r2SCAN+rVV10 gives Bi on the S site in wurtzite CdS in P6_3mc, No. 186 a Bader charge of the Bi atom in charge state +3 of 0.70 e, a Bader charge of the Bi atom in charge state +1 of -0.12 e, a Bader charge of the Bi atom in charge state 0 of -0.35 e and a Bader charge of the Bi atom in charge state -1 of -0.56 e.

r2SCAN+rVV10 gives Bi on the Zn site in TeZn a Bader charge of the Bi atom in charge state +1 of 0.75 e, a Bader charge of the Bi atom in charge state 0 of 0.51 e and a Bader charge of the Bi atom in charge state -1 of 0.34 e.

r2SCAN+rVV10 predicts that Bi on the Mo site in 2H-MoSe2 has a Bader charge of the Bi atom in charge state +1 of 1.10 e and a Bader charge of the Bi atom in charge state -2 of 1.04 e.